Calculated properties

At the CCSD(T)//ωB97X-D3(BJ) level, the dissociative attachment of a free electron to InBr<sub>2</sub>I (gas phase, products InBrI⁻ and Br) (remark: not checked against measurements) shows a 0 K thermochemical threshold energy of -0.21 eV. At the CCSD(T)//ωB97X-D3(BJ) level, the gas-phase dissociative ionization e⁻ + SnH2(NMe2) → SnH(NMe2) + H⁺ + 2 e⁻ (remark: not checked against measurements) shows a 0 K thermochemical threshold energy of 15.02 eV. At the r²SCAN-D4//ωB97X-D3(BJ) level, the gas-phase dissociative ionization e⁻ + GaMeI2 → GaMeI⁺ + I + 2 e⁻ (remark: not checked against measurements) shows a 0 K thermochemical threshold energy of 9.85 eV. According to r²SCAN-D4//ωB97X-D3(BJ), the gas-phase DEA reaction CH<sub>2</sub>FCF<sub>2</sub> + e⁻ → C<sub>2</sub>HF<sub>3</sub> + H⁻ (parent molecule: 1,1,2-trifluoroethyl radical) (remark: not checked against measurements) has a 0 K thermochemical threshold energy of 1.29 eV.